RbW$_4$S$_8$ (P$\bar{1}$), wavelength: 633, thickness: 10 by r²SCAN+rVV10 → reflectance difference between polarizations at 633 nm 9 points
Sn$_3$TaS$_8$ (P$\bar{3}$m1), wavelength: 633, thickness: 200 by GGA-PBEsol → reflectance difference between polarizations at 633 nm 12 points
K$_3$AuC$_{14}$ (P2), wavelength: 633, thickness: 10 by GGA-PBEsol → reflectance difference between polarizations at 633 nm 16 points, redness minus yellowness (a* − b*) 14
CaAu$_2$ (I4/mmm), wavelength: 633, thickness: 10 by GGA-PBEsol → reflectance difference between polarizations at 633 nm 3 points